Computed values

Q: What does GGA-PBEsol give for a (100)-oriented surface of Cl4 Cs2 I2 Nb1 (I4/mmm, tetragonal) (film thickness 3.9 Å)?
A: The work function is 4.13 eV.